Task: estimate the PBE result for monoclinic WMoO6 [No. 6] (remark: doubtful).
Answer: direction-averaged hole mass mh (harmonic mean) 1.752 m₀

Task: estimate the LDA result for cubic B4P3N [No. 215].
Answer: direction-averaged hole mass mh (harmonic mean) 0.275 m₀

Task: estimate the PBEsol+D3(BJ) result for CsKRb2I2Br2 [I-4m2] (remark: doubtful).
Answer: direction-averaged hole mass mh (harmonic mean) 0.890 m₀

Q: What does r2SCAN give for monoclinic Al2Ga4P2As3Sb [No. 8]?
A: The direction-averaged hole mass mh (harmonic mean) is 0.237 m₀ and the mixing enthalpy with respect to Cm Ga6P2As3Sb and Cm Al6P2As3Sb is 4.512 meV per atom.

Q: What does PBE give for rhombohedral GeSe [R3m]?
A: The direction-averaged hole mass mh (harmonic mean) is 0.221 m₀.

Q: What does revPBE+D3(BJ) give for an atomically thin sheet of monoclinic MgPb3I8 [No. 10] (2 layers)?
A: The direction-averaged hole mass mh (harmonic mean) is 1.733 m₀.

Task: estimate the r²SCAN+rVV10 result for monoclinic WMoS2Se2 [No. 6].
Answer: direction-averaged hole mass mh (harmonic mean) 0.793 m₀

Q: What does LDA give for tetragonal Hf2ZrSnO8 [No. 121]?
A: The direction-averaged hole mass mh (harmonic mean) is 1.446 m₀.

Q: What does rev-vdW-DF2 give for MoSeTe [Cm]?
A: The direction-averaged hole mass mh (harmonic mean) is 1.573 m₀.

Q: What does r²SCAN+D3(BJ) give for a sheet of 3R-MoSe2 [R3m] (1 layer)?
A: The direction-averaged hole mass mh (harmonic mean) is 0.601 m₀.

Q: What does LDA give for trigonal In3Al3P3SbAs2 [No. 157]?
A: The direction-averaged hole mass mh (harmonic mean) is 0.163 m₀ and the mixing enthalpy with respect to P3m1 InAlPAs and P3m1 InAlPSb is 0.805 meV per atom.

Q: What does PBEsol give for monoclinic YScTa2O8 [No. 3] (remark: doubtful)?
A: The direction-averaged hole mass mh (harmonic mean) is 2.700 m₀.

Task: estimate the non-SCC DFTB+LJ (tight binding) result for a sheet of r-BN [R3m] (4 layers).
Answer: direction-averaged hole mass mh (harmonic mean) 0.646 m₀

Q: What does r2SCAN give for Al4PAs3 [Amm2]?
A: The direction-averaged hole mass mh (harmonic mean) is 0.286 m₀.

Q: What does WC give for orthorhombic RbNaO2 [No. 59] (remark: doubtful)?
A: The direction-averaged hole mass mh (harmonic mean) is 3.930 m₀.

Q: What does PBEsol give for monoclinic In4AlGaP3As3 [No. 8]?
A: The direction-averaged hole mass mh (harmonic mean) is 0.086 m₀ and the mixing enthalpy with respect to Cm In4Ga2P3As3 and Cm In4Al2P3As3 is 0.137 meV per atom.

Task: estimate the PBE result for an atomically thin sheet of monoclinic WMoS3Se [No. 8] (1 layer) (remark: doubtful).
Answer: direction-averaged hole mass mh (harmonic mean) 0.497 m₀

Q: What does PBE give for AlIn2GaN4 [Cm]?
A: The direction-averaged hole mass mh (harmonic mean) is 0.263 m₀, the highest Γ-point phonon frequency of the simulation cell is 664.8 cm^-1 and the mixing enthalpy with respect to Cm In3GaN4 and Cm Al3GaN4 is 39.87 meV per atom.

Task: estimate the PBE result for monoclinic SnPtS4 [No. 12].
Answer: direction-averaged hole mass mh (harmonic mean) 0.549 m₀

Q: What does LDA give for rhombohedral LiBiHfTiO6 [No. 146]?
A: The direction-averaged hole mass mh (harmonic mean) is 2.096 m₀.

Task: estimate the r2SCAN result for trigonal Ga3Al3As3SbP2 [No. 157].
Answer: direction-averaged hole mass mh (harmonic mean) 0.268 m₀, highest Γ-point phonon frequency of the simulation cell 406.5 cm^-1 and mixing enthalpy with respect to P3m1 GaAlAsSb and P3m1 GaAlAsP -4.444 meV per atom

Task: estimate the mBJ result for hexagonal Rb3B2Ta3O12 [No. 189] (remark: doubtful).
Answer: direction-averaged hole mass mh (harmonic mean) 3.443 m₀

Q: What does PBEsol give for In2Ga3AlAs3P3 [Cm]?
A: The direction-averaged hole mass mh (harmonic mean) is 0.157 m₀ and the mixing enthalpy with respect to Cm In2Ga3AlP6 and Cm In2Ga3AlAs6 is 5.486 meV per atom.

Task: estimate the PBE result for rhombohedral lutetium orthoaluminate (LuAlO3) [No. 161] (remark: doubtful).
Answer: direction-averaged hole mass mh (harmonic mean) 1.750 m₀

Task: estimate the PBE+D3(BJ) result for InSbSe3 [R3m].
Answer: direction-averaged hole mass mh (harmonic mean) 0.374 m₀

Task: estimate the r²SCAN+D3(BJ) result for an atomically thin sheet of monoclinic In2AlGaSe2Te2 [No. 6] (2 layers).
Answer: direction-averaged hole mass mh (harmonic mean) 1.696 m₀

Q: What does WC give for rhombohedral Ga6BiPO14 [No. 160]?
A: The direction-averaged hole mass mh (harmonic mean) is 4.136 m₀.

Task: estimate the PBE result for orthorhombic dibarium stannate (Ba2SnO4) [No. 55].
Answer: direction-averaged hole mass mh (harmonic mean) 1.652 m₀, isotropic shear modulus μ (Hill approximation) 35.16 GPa, modulus of elasticity (Hill average) 93.18 GPa, highest Γ-point phonon frequency of the simulation cell 542.3 cm^-1, polycrystalline Poisson's ratio ν (Hill average) 0.325 and polycrystalline longitudinal sound velocity 4.655 km s⁻¹

Q: What does LDA give for tetragonal GaAlP2 [No. 115]?
A: The direction-averaged hole mass mh (harmonic mean) is 0.273 m₀.

Task: estimate the GLLB-SC result for an atomically thin sheet of orthorhombic tin(II) selenide [No. 62] (2 layers) (remark: doubtful).
Answer: direction-averaged hole mass mh (harmonic mean) 0.240 m₀

Q: What does rev-vdW-DF2 give for an atomically thin sheet of monoclinic Ge4S2SeTe [No. 6] (1 layer)?
A: The direction-averaged hole mass mh (harmonic mean) is 0.379 m₀.

Q: What does PBEsol give for monoclinic Zn4TeSSe2 [No. 8]?
A: The direction-averaged hole mass mh (harmonic mean) is 0.225 m₀, the isotropic shear modulus μ (Hill approximation) is 28.41 GPa, the modulus of elasticity (Hill average) is 74.06 GPa, the highest Γ-point phonon frequency of the simulation cell is 299.6 cm^-1 and the mixing enthalpy with respect to Cm Zn2SSe and Cm Zn2TeSe is 20.82 meV per atom.